Formula; System; Method; Remark; Gibbs free energy of activation ΔG‡ at 25 °C for the greatest climb from the reactants or any previously reached minimum [kJ mol⁻¹]; per-bond log10 TST rate (rate in s⁻¹) for 1 M etchant at T = 25 °C; log_10 of the per-bond second-order Eyring rate constant (M⁻¹ s⁻¹) at 25 °C in the dilute limit
the aqueous oxidation of the Ge-Si bond of Ge(GeH3)(SiH3)(OH)-SiH3 (a cluster model of SiGe) by peracetic acid; 3 further explicit waters, etchant at 1 mol/L, multistep oxidation; ωB97M-V/SMD//B3LYP-D4; "this method missed its lab check; the vibrations don't confirm a saddle; ωB97M-V's barriers for Ge and SiGe are far above those from measured etch rates"; 73.9; -0.2; -0.2